Q: What does DFT-HSE06 give for RbCuO (I4/mmm)?
A: The computed E_g (direct) is 2.78 eV and the computed electronic band gap E_g with SOC included is 2.76 eV.

Task: estimate the the study of doping limits (r2SCAN+rVV10, against HSE06's band edges) result for GeSiS4 (I-4).
Answer: n-type dopability limit below the conduction-band minimum (CBM) 0.32 eV, p-type Fermi-level pinning energy above the valence-band maximum 0.12 eV and doping limit (lesser of n-type and p-type) 0.12 eV

Q: What does DFT-r2SCAN give for AuScO2 (P63/mmc)?
A: The modulus of rigidity (G) is 44 GPa and the Young's modulus (Y) is 121 GPa.

Q: What does r2SCAN+U ΔSCF, scaled to measurement give for CsSrI3 (Cmcm)?
A: The estimated lowest 4f→5d absorption energy of Ce³⁺ is 3.19 eV.

Task: estimate the SCAN result for scandium(III) oxide (R-3c).
Answer: formation enthalpy -3.87 eV per atom
In experiments on Sc2O3 (cubic, Ia-3), the formation enthalpy is -1909 kJ/mol.

Q: What does DFT-r2SCAN give for a (102) slab of chalcopyrite cadmium silicon diarsenide (remark: on (102), nearest to As and Si)?
A: The DFT-r2SCAN reaction barrier for H2 dissociation starting from the free molecule and clean surface is 0.399 eV and the H2 dissociation TS energy (r2SCAN) is 0.40 eV.

Q: What does DFT-r2SCAN give for a (012) slab of ordered TiGe0.25Si0.75 (P21/m)?
A: The work function Φ is 4.06 eV.

Q: What does RPBE give for a (10-10) slab of thorium disilicide (P6/mmm) (slab: large)?
A: The DFT (RPBE) adsorption energy for H* is 0.04 eV.

Task: estimate the r2SCAN+rVV10 result for a (010) slab of LiGeSbSe3 (Pmn21).
Answer: ionisation energy I at the semilocal level 4.34 eV and CBM depth below vacuum (semi-local functional) 4.17 eV

Task: estimate the r2SCAN+rVV10 result for a (331) slab of half-Heusler ZrPdSn (remark: may be polar).
Answer: surface energy σ 2.12 J/m2

Q: What does DFT-r2SCAN give for Bi8Sb7AsO32 (P-1)?
A: The formation enthalpy is -1.48 eV per atom.

Q: What does DFT-r2SCAN give for Sc3TaN4 (Cmmm)?
A: The surface energy for the energetically favored orientation and termination is 1.37 J/m2 and the work function Φ for the most stable facet and termination is 1.96 eV.

Q: What does DFT-r2SCAN give for Cu2HfSn (Fm-3m)?
A: The theoretical density is 10.89 g/cc, the decomposition energy (negative if stable) is 146 meV/atom, the cohesive energy is 4.43 eV per atom and the N(E_F) is 0.35 per eV per atom.

Q: What does DFT-r2SCAN give for a neutral Sc vacancy in Sc2RuHg (Fm-3m) (Sc-rich)?
A: The formation energy is 2.21 eV.

Q: What does vdW-DF-cx give for ZrMoO4 (I41/amd)?
A: The largest atom-resolved magnetic moment is 1.16 μ_B, the J_s is 0.00 T and the energy advantage of parallel spin alignment over the best alternative arrangement is -17 meV per magnetic atom.

Q: What does DFT-HSE06 give for CaAl2Se2S2 (Cccm)?
A: The formation enthalpy is -1.46 eV per atom.